Calculated properties

- CrCo<sub>14</sub>Ni [P4/mmm]: r²SCAN first-neighbor distance r(Co–Co) 2.47 Å, first-neighbor distance r(Co–Ni) 2.49 Å, first-neighbor distance r(Cr–Co) 2.49 Å